First-principles data

free-standing single layer of 1T-PtSe2 with one adsorbed chromium atom by r²SCAN+rVV10 (remark: the same atoms are lower as another defect; not checked against measurements) → formation energy when neutral (from bcc Cr) 1.79 eV
wurtzite gallium(III) nitride, Zn at the Ga position neighboring Cd at the Ga position (ZnGa–CdGa), charge 0, spin 1, about C1 symmetry, nucleus: Ga with 4 N at 1.94 to 1.95 Å, 4.77 Å from the atom with the most spin by PBEsol on HSE06 geometries → quadrupole coupling eQVzz/h of ⁶⁹Ga 6.99 MHz, net spin on the atom (in its Voronoi cell) 0.000 electrons